{"compound": "BSF", "space_group": "P21/m, #11", "method": "r2SCAN+rVV10", "vibrational free energy (50 K) [meV/atom]": 82, "vibrational free energy (100 K) [meV/atom]": 81, "vibrational free energy (200 K) [meV/atom]": 71, "vibrational free energy (298 K) [meV/atom]": 55, "vibrational free energy (600 K) [meV/atom]": -27, "vibrational free energy (1000 K) [meV/atom]": -188}
{"compound": "Cu2LiSbS4", "space_group": "I-42m, #121", "method": "r²SCAN", "vibrational free energy (50 K) [meV/atom]": 38, "vibrational free energy (100 K) [meV/atom]": 34, "vibrational free energy (200 K) [meV/atom]": 17, "vibrational free energy (298 K) [meV/atom]": -10, "vibrational free energy (600 K) [meV/atom]": -135, "vibrational free energy (1000 K) [meV/atom]": -359}
{"compound": "InPt5Si", "space_group": "P4/mmm, #123", "method": "r²SCAN", "vibrational free energy (50 K) [meV/atom]": 26, "vibrational free energy (100 K) [meV/atom]": 21, "vibrational free energy (200 K) [meV/atom]": -3, "vibrational free energy (298 K) [meV/atom]": -38, "vibrational free energy (600 K) [meV/atom]": -188, "vibrational free energy (1000 K) [meV/atom]": -446}
{"compound": "Ni3Te2", "space_group": "P21/m, #11", "method": "r²SCAN", "vibrational free energy (50 K) [meV/atom]": 26, "vibrational free energy (100 K) [meV/atom]": 22, "vibrational free energy (200 K) [meV/atom]": 0.0, "vibrational free energy (298 K) [meV/atom]": -33, "vibrational free energy (600 K) [meV/atom]": -178, "vibrational free energy (1000 K) [meV/atom]": -429}